DFT results

PBEsol gives B4P2AsSb [Pmm2] a hole mass (harmonic mean over directions) of 0.264 m_e, a shear modulus (Hill average) of 126.2 GPa, a Young's modulus (Hill average) of 292.4 GPa, a Poisson's ratio (Hill average) of 0.158 and a Vickers hardness (empirical estimate) of 19.06 GPa. LDA predicts that Pb2SO [Pmc21] has a hole mass (harmonic mean over directions) of 0.487 m_e and a highest zone-centre vibration of the computed cell of 418.1 cm⁻¹. HSE06 predicts that the barium strontium calcium sulfide BaSrCaS3 [C2/m] has a hole mass (harmonic mean over directions) of 0.548 m_e and an energy of mixing from Ba2CaS3 and Sr2CaS3 in the P-3m1 structure of 13.80 meV/atom. rVV10 predicts that ordered Sn0.5Ge0.5S2 [P21] has a hole mass (harmonic mean over directions) of 1.258 m_e. TM predicts that ZnCd3STe3 [R3m] has a hole mass (harmonic mean over directions) of 0.202 m_e. r²SCAN gives MgLa2SiO6 [R-3] a hole mass (harmonic mean over directions) of 1.788 m_e. AK13 predicts that RbAsTe2 [R3m] (remark: doubtful) has a hole mass (harmonic mean over directions) of 1.460 m_e. PBEsol gives MgZnSnO4 [Imma] (remark: doubtful) a hole mass (harmonic mean over directions) of 1.593 m_e. r2SCAN+D4 predicts that Cd2Si2P3As [C2] has a hole mass (harmonic mean over directions) of 0.259 m_e. HSE06 predicts that SnGe2SiS8 [P-4] (remark: doubtful) has a hole mass (harmonic mean over directions) of 0.726 m_e. rMGGAC gives the strontium magnesium telluride SrMgTe2 [R-3m] a hole mass (harmonic mean over directions) of 0.400 m_e. vdW-DF3-opt2 predicts that the indium scandium aluminum nitride InScAl6N8 [P3m1] has a hole mass (harmonic mean over directions) of 0.833 m_e. rMS-RPBEl predicts that the calcium aluminum indium oxide CaAlInO4 [P21/m] (remark: doubtful) has a hole mass (harmonic mean over directions) of 2.107 m_e. PBEsol predicts that Pb4Cd2Se3Te3 [Cm] has a hole mass (harmonic mean over directions) of 0.197 m_e, a shear modulus (Hill average) of 20.81 GPa, a Young's modulus (Hill average) of 55.03 GPa, a Poisson's ratio (Hill average) of 0.322 and a longitudinal speed of sound in a polycrystal of 3.133 km/s. r²SCAN gives cubic perovskite BaSiO3 [Pm-3m] (remark: doubtful) a hole mass (harmonic mean over directions) of 0.950 m_e. PBEsol+D3 gives the lithium sodium gold oxide Li2NaAuO [P4/mmm] a hole mass (harmonic mean over directions) of 0.317 m_e. TM gives the scandium hafnium oxide Sc2Hf2O7 [C2/m] a hole mass (harmonic mean over directions) of 1.912 m_e. AM05+U gives Zn2SiO4 [I-42m] a hole mass (harmonic mean over directions) of 2.130 m_e, a shear modulus (Hill average) of 42.73 GPa, a Young's modulus (Hill average) of 113.5 GPa, an elastic constant C11 of 143.4 GPa and an elastic constant C12 of 84.11 GPa. r²SCAN gives Ag2Hg2P2Se3S5 [P1] a hole mass (harmonic mean over directions) of 0.785 m_e, a highest zone-centre vibration of the computed cell of 533.6 cm⁻¹ and an energy of mixing from AgHgPS4 and AgHgPSe4 in the Pc structure of -0.069 meV/atom. PBEsol gives RbLi2InBr5Cl [P1] (remark: doubtful) a hole mass (harmonic mean over directions) of 1.345 m_e. PBEsol gives PbZn3Se2Te2 [Pm] (remark: doubtful) a hole mass (harmonic mean over directions) of 0.493 m_e. r²SCAN predicts that the strontium platinum hydride SrPtH4 [Immm] has a hole mass (harmonic mean over directions) of 0.488 m_e. r²SCAN gives Mg2Ge2P3As [C2] a hole mass (harmonic mean over directions) of 0.284 m_e and a highest zone-centre vibration of the computed cell of 382.9 cm⁻¹. r²SCAN predicts that Ra2Be4As3P [Amm2] has a hole mass (harmonic mean over directions) of 0.230 m_e, a highest zone-centre vibration of the computed cell of 531.3 cm⁻¹ and an energy of mixing from RaBe2P2 and RaBe2As2 in the I4/mmm structure of 1.724 meV/atom.